Simulation summary

Q: What does transition-state theory on optB88-vdW//r²SCAN+rVV10 (no better than guessing on published processes) give for the initial uptake of bis(ethylcyclopentadienyl)ruthenium after the inhibitor (dimethylamino)trimethylsilane (100 Pa; a layer with a one-molecule gap in each cell wherever it stays, which leaves SiOCH with none) on Si(100)-(2×1), with one OH and one H on each dimer, and every OH on the same side of the row versus methylated amorphous SiO2 (a model of SiOCH), with 2.8 Si-CH3 and 1.4 OH per nm² (precursor partial pressure 10 Pa) (remark: r2SCAN+rVV10 missed its lab check on sticking probabilities; first steps on ideal surfaces, not a film's selectivity; one patch of a glass that a learned potential made; the limits are for a further step that takes 1 s or no time; the slab may have a lower form; this approach missed its lab check on selectivity; uptake on SiOCH may be too high)?
A: The lower limit of log10 of the uptake rate on hydroxylated Si over that on SiOCH (150 °C) is -20.8 and the upper limit of log10 of the uptake rate on hydroxylated Si over that on SiOCH (150 °C) is -17.1.